Relaxed structures from a DFT study of NiCl adsorbed on Ni-terminated δ-Ni2Si(100) (axes b < a < c) precovered with 11.5 H per nm²

They can include metastable forms and reference structures, such as a clean host or a free molecule. Learned potentials proposed many of the starting structures, and made any amorphous part.

A slab (ClH12Ni49Si24), relaxed in rev-vdW-DF2 with the first 32 atoms held:
86
Lattice="10.2355 0 0 -0.551 10.2207 0 0 0 22.5" pbc="T T F"
Ni 0.311 1.679 6
Ni 7.85 4.234 6
Ni 5.154 6.789 6
Ni 2.457 9.344 6
Ni 4.737 0.949 6.646
Ni 2.041 3.504 6.646
Ni 9.58 6.059 6.646
Ni 6.883 8.614 6.646
Si 9.008 0.055 6.872
Si 6.311 2.61 6.872
Si 3.615 5.165 6.872
Si 0.918 7.72 6.872
Si 2.542 1.332 7.232
Si -0.155 3.887 7.232
Si 7.384 6.443 7.232
Si 4.687 8.998 7.232
Ni 8.507 2.226 7.459
Ni 5.81 4.782 7.459
Ni 3.114 7.337 7.459
Ni 0.417 9.892 7.459
Ni 6.777 0.401 8.104
Ni 4.081 2.956 8.104
Ni 1.384 5.511 8.104
Ni 8.923 8.067 8.104
Ni 0.762 2.154 8.508
Ni 8.3 4.709 8.508
Ni 5.604 7.264 8.508
Ni 2.907 9.819 8.508
Ni 9.268 0.329 9.154
Ni 6.571 2.884 9.154
Ni 3.874 5.439 9.154
Ni 1.178 7.994 9.154
Si 2.296 3.773 9.229
Si 7.125 8.87 9.316
Si 5.016 1.218 9.382
Si 9.834 6.352 9.382
Si 8.766 2.498 9.697
Si 0.674 10.166 9.697
Si 6.082 5.043 9.752
Si 3.36 7.622 9.752
Ni 2.811 1.586 9.902
Ni 0.084 4.17 9.901
Ni 7.651 6.684 10.032
Ni 4.913 9.277 10.032
Ni 7.254 0.906 10.583
Ni 4.582 3.413 10.591
Ni 1.813 6.036 10.591
Ni 9.402 8.57 10.583
Ni 5.151 6.786 11.028
Ni 0.185 1.545 11.053
Ni 7.862 4.128 11.09
Ni 2.35 9.351 11.089
Ni 1.986 3.446 11.401
Ni 6.85 8.579 11.533
Ni 4.686 0.943 11.686
Ni 9.577 6.009 11.685
Si 3.587 5.136 11.887
Si 6.316 2.558 12.07
Si 9.994 3.807 12.15
Si 0.866 7.723 12.07
Si 8.39 10.204 12.098
Si 2.465 1.241 12.15
Si 7.356 6.464 12.385
Si 4.71 8.971 12.385
Ni 5.784 4.744 12.469
Ni 3.078 7.309 12.468
Ni 8.505 2.154 12.772
Ni 0.344 9.886 12.774
Ni 6.806 0.362 12.956
Ni 3.908 3.042 13.001
Ni 1.478 5.344 13.001
Ni 8.883 8.094 12.956
H 4.082 1.374 13.193
H -0.197 5.43 13.193
Ni 0.836 2.235 13.386
H 6.514 5.596 13.581
H 3.888 8.085 13.58
H 5.11 3.946 13.699
H 2.317 6.593 13.698
H 7.65 1.341 13.943
H 7.933 7.219 13.879
H -0.424 8.989 13.945
H 5.432 9.589 13.879
H 0.995 0.702 14.008
H 9.533 2.308 14.008
Cl 2.182 3.655 14.624

A slab (ClH12Ni49Si24), relaxed in rev-vdW-DF2 with the first 32 atoms held:
86
Lattice="10.2355 0 0 -0.551 10.2207 0 0 0 22.5" pbc="T T F"
Ni 0.311 1.679 6
Ni 7.85 4.234 6
Ni 5.154 6.789 6
Ni 2.457 9.344 6
Ni 4.737 0.949 6.646
Ni 2.041 3.504 6.646
Ni 9.58 6.059 6.646
Ni 6.883 8.614 6.646
Si 9.008 0.055 6.872
Si 6.311 2.61 6.872
Si 3.615 5.165 6.872
Si 0.918 7.72 6.872
Si 2.542 1.332 7.232
Si -0.155 3.887 7.232
Si 7.384 6.443 7.232
Si 4.687 8.998 7.232
Ni 8.507 2.226 7.459
Ni 5.81 4.782 7.459
Ni 3.114 7.337 7.459
Ni 0.417 9.892 7.459
Ni 6.777 0.401 8.104
Ni 4.081 2.956 8.104
Ni 1.384 5.511 8.104
Ni 8.923 8.067 8.104
Ni 0.762 2.154 8.508
Ni 8.3 4.709 8.508
Ni 5.604 7.264 8.508
Ni 2.907 9.819 8.508
Ni 9.268 0.329 9.154
Ni 6.571 2.884 9.154
Ni 3.874 5.439 9.154
Ni 1.178 7.994 9.154
Si 4.984 1.21 9.331
Si 9.834 6.337 9.272
Si 2.317 3.774 9.359
Si 7.132 8.897 9.351
Si 8.758 2.506 9.705
Si 6.074 5.047 9.697
Si 0.675 10.174 9.741
Si 3.374 7.592 9.759
Ni 0.108 4.153 9.896
Ni 7.621 6.713 9.919
Ni 2.776 1.607 10.017
Ni 4.937 9.243 10.014
Ni 9.39 8.569 10.543
Ni 7.232 0.921 10.572
Ni 4.581 3.448 10.581
Ni 1.852 5.981 10.626
Ni 0.226 1.674 11.074
Ni 7.732 4.118 11.072
Ni 5.166 6.668 11.086
Ni 2.437 9.325 11.055
Ni 9.525 6.029 11.477
Ni 4.705 0.921 11.559
Ni 1.958 3.484 11.636
Ni 6.811 8.526 11.613
Si 8.97 0.057 11.947
Si 3.637 5.126 11.995
Si 0.838 7.663 12.03
Si 6.209 2.506 12.141
Si 9.99 3.784 12.129
Si 7.318 6.364 12.201
Si 2.541 1.27 12.356
Si 4.598 8.995 12.358
Ni 3.057 7.276 12.48
Ni 0.371 9.854 12.505
Ni 8.393 2.195 12.711
Ni 5.823 4.67 12.775
Ni 8.849 8.089 12.91
Ni 6.802 0.274 12.951
Ni 3.958 2.982 12.961
Ni 1.222 5.517 13.046
H 2.44 3.851 13.189
H 7.274 8.915 13.197
Ni 8.399 4.757 13.447
H 1.662 0.51 13.595
H 3.87 8.07 13.582
H 2.4 6.473 13.714
H -0.406 9.135 13.731
H 3.439 1.769 13.829
H 5.076 9.896 13.829
H 7.658 1.295 13.896
H 4.954 3.86 13.927
H 8.475 3.187 13.964
H 6.835 4.864 14.021
Cl -0.191 5.503 14.847

A slab (ClH12Ni49Si24), relaxed in rev-vdW-DF2 with the first 32 atoms held:
86
Lattice="10.2355 0 0 -0.551 10.2207 0 0 0 22.5" pbc="T T F"
Ni 0.311 1.679 6
Ni 7.85 4.234 6
Ni 5.154 6.789 6
Ni 2.457 9.344 6
Ni 4.737 0.949 6.646
Ni 2.041 3.504 6.646
Ni 9.58 6.059 6.646
Ni 6.883 8.614 6.646
Si 9.008 0.055 6.872
Si 6.311 2.61 6.872
Si 3.615 5.165 6.872
Si 0.918 7.72 6.872
Si 2.542 1.332 7.232
Si -0.155 3.887 7.232
Si 7.384 6.443 7.232
Si 4.687 8.998 7.232
Ni 8.507 2.226 7.459
Ni 5.81 4.782 7.459
Ni 3.114 7.337 7.459
Ni 0.417 9.892 7.459
Ni 6.777 0.401 8.104
Ni 4.081 2.956 8.104
Ni 1.384 5.511 8.104
Ni 8.923 8.067 8.104
Ni 0.762 2.154 8.508
Ni 8.3 4.709 8.508
Ni 5.604 7.264 8.508
Ni 2.907 9.819 8.508
Ni 9.268 0.329 9.154
Ni 6.571 2.884 9.154
Ni 3.874 5.439 9.154
Ni 1.178 7.994 9.154
Si 4.973 1.196 9.242
Si 9.837 6.324 9.232
Si 2.309 3.779 9.398
Si 7.135 8.896 9.387
Si 8.764 2.487 9.743
Si 6.061 5.065 9.698
Si 0.663 10.171 9.745
Si 3.378 7.588 9.75
Ni 0.115 4.144 9.924
Ni 7.632 6.725 9.91
Ni 2.764 1.613 9.994
Ni 4.94 9.219 10.005
Ni 7.237 0.833 10.559
Ni 4.502 3.501 10.599
Ni 1.896 5.969 10.601
Ni 9.353 8.588 10.589
Ni 7.795 4.212 11.009
Ni 2.433 9.321 11.012
Ni 0.304 1.717 11.074
Ni 5.187 6.728 11.096
Ni 4.667 0.889 11.425
Ni 9.573 6.032 11.407
Ni 2.07 3.523 11.73
Ni 6.882 8.666 11.727
Si 6.29 2.627 11.824
Si 0.903 7.698 11.914
Si 8.993 0.086 12.014
Si 3.648 5.141 12.106
Si -0.191 3.819 12.205
Si 7.303 6.443 12.158
Si 2.563 1.316 12.357
Si 4.675 9.054 12.374
Ni 8.436 2.209 12.483
Ni 3.113 7.326 12.488
Ni 0.385 9.871 12.474
Ni 5.828 4.735 12.722
Ni 6.519 0.669 13.014
Ni 4.303 2.722 13.006
Ni 1.265 5.622 13.023
Ni 9.02 7.899 13.009
H 1.382 3.961 13.227
H 7.362 8.05 13.226
Ni 8.362 4.886 13.358
H 1.816 0.371 13.567
H 3.786 8.241 13.58
H 5.405 1.692 13.731
H 2.429 6.556 13.732
H -0.404 9.184 13.701
H 7.741 1.479 13.799
H 3.179 2.01 13.866
H 4.922 3.964 13.877
H 5.309 9.729 13.875
H 6.846 4.777 13.977
Cl 9.702 6.211 14.643

A slab (H12Ni48Si24), relaxed in rev-vdW-DF2 with the first 32 atoms held:
84
Lattice="10.2355 0 0 -0.551 10.2207 0 0 0 22.5" pbc="T T F"
Ni 0.311 1.679 6
Ni 7.85 4.234 6
Ni 5.154 6.789 6
Ni 2.457 9.344 6
Ni 4.737 0.949 6.646
Ni 2.041 3.504 6.646
Ni 9.58 6.059 6.646
Ni 6.883 8.614 6.646
Si 9.008 0.055 6.872
Si 6.311 2.61 6.872
Si 3.615 5.165 6.872
Si 0.918 7.72 6.872
Si 2.542 1.332 7.232
Si -0.155 3.887 7.232
Si 7.384 6.443 7.232
Si 4.687 8.998 7.232
Ni 8.507 2.226 7.459
Ni 5.81 4.782 7.459
Ni 3.114 7.337 7.459
Ni 0.417 9.892 7.459
Ni 6.777 0.401 8.104
Ni 4.081 2.956 8.104
Ni 1.384 5.511 8.104
Ni 8.923 8.067 8.104
Ni 0.762 2.154 8.508
Ni 8.3 4.709 8.508
Ni 5.604 7.264 8.508
Ni 2.907 9.819 8.508
Ni 9.268 0.329 9.154
Ni 6.571 2.884 9.154
Ni 3.874 5.439 9.154
Ni 1.178 7.994 9.154
Si 4.988 1.214 9.319
Si 2.292 3.769 9.321
Si 9.831 6.324 9.319
Si 7.134 8.879 9.319
Si 8.761 2.495 9.747
Si 6.064 5.05 9.747
Si 3.368 7.605 9.747
Si 0.671 10.16 9.747
Ni 2.781 1.585 9.974
Ni 0.085 4.14 9.974
Ni 7.624 6.696 9.974
Ni 4.927 9.251 9.974
Ni 7.241 0.892 10.538
Ni 4.545 3.446 10.537
Ni 1.848 6.002 10.537
Ni 9.388 8.556 10.538
Ni 0.275 1.64 11.055
Ni 7.813 4.196 11.053
Ni 5.118 6.752 11.055
Ni 2.421 9.305 11.053
Ni 4.684 0.894 11.536
Ni 1.988 3.449 11.539
Ni 9.528 6.003 11.536
Ni 6.832 8.56 11.537
Si 6.247 2.542 12.048
Si 3.549 5.095 12.046
Si 0.853 7.652 12.048
Si 8.391 10.206 12.048
Si 2.528 1.318 12.355
Si -0.168 3.873 12.355
Si 7.371 6.428 12.352
Si 4.674 8.984 12.352
Ni 8.462 2.18 12.532
Ni 5.766 4.735 12.531
Ni 3.07 7.29 12.531
Ni 0.373 9.845 12.532
Ni 6.764 0.391 12.895
Ni 4.072 2.943 12.894
Ni 1.371 5.502 12.894
Ni 8.914 8.052 12.895
H 1.724 0.456 13.597
H 9.25 3.024 13.597
H 6.565 5.568 13.593
H 3.858 8.132 13.593
H 7.716 1.396 13.783
H 3.21 2.026 13.846
H 5.023 3.947 13.782
H 0.502 4.592 13.846
H 2.323 6.505 13.782
H 8.041 7.142 13.844
H -0.37 9.058 13.783
H 5.35 9.691 13.844
